At the PET-OMat-S (machine-learned potential) level, a (010)-oriented Zr₂NiGe₂ surface (C2/m) (film 7.9 angstroms in thickness) shows a surface energy σ of 1.91 J/m2. According to MACE-MPA-0 (machine-learned potential), Rb3As2 (C2/c) has an average volume per atom of 38.9 Å³/atom. According to LDA, Co substituting for Ni in InNiSn (F-43m) (1 in 8) (remark: doubtful: it includes the strain energy of another functional's geometry) has a ΔE_sub of 0.44 eV. According to rVV10, TaW₂S₅Se (Cm) has a bulk modulus B0 of 56 GPa. According to MACE-MPA-0 (machine-learned potential), Mn substituting for Ni in Sc3Ru2Ni (P4/mmm) (1 in 4) has a ΔE_sub of 1.30 eV. At the HISS level, a thin film exposing the (001) face of Ir₂NiGe₄ (≈11-Å-thick layer with the outermost Ir substituted by Pt, indices in the ordered crystal's lattice basis) shows a calculated electronic band gap of 0.00 eV. According to LDA, a (311)-oriented alpha-Sn surface (Fd3̄m) (7.9 Å slab, dangling bonds saturated with H) has an IP of 4.87 eV. According to LDA, boron on the copper site in copper mercury tin telluride (Cu2HgSnTe4) (I-42m) (1 in every 8 substituted) (remark: doubtful: it includes the strain energy of another functional's geometry) has a ΔE_sub of 2.74 eV. At the HSE level, a 2D sheet of In₄Se₃S shows a calculated largest spacing between adjacent energy levels near the Fermi level of 2.333 eV and a calculated HOMO-LUMO energy gap ΔEHL of 2.333 eV. According to r²SCAN, Sb incorporated on the S sublattice (Sb(S)) in a sheet of SnS₂ (substituted fraction x = 1/24) has an a-axis length of 3.681 Å, a vertical height h between the lowest and highest atoms of 3.462 Å, an average nearest-neighbor distance at the 3-coordinate dopant site of 2.921 Å and a ΔA_atom/A_atom of 0.662 %. At the HSEsol level, a thin film exposing the (010) face of BeZnS₂ (approximately 12 Å in thickness, {10-10}-oriented in the parent hexagonal frame, selenium in place of the outermost sulfur) shows a calculated direct band gap of 3.730 eV. According to GGA-PBEsol, Zn incorporated on the Ni sublattice (Zn(Ni)) in Ti₃Ni (Pm3̄n) (substituted fraction x = 1/8) has a ΔE_sub of 0.26 eV.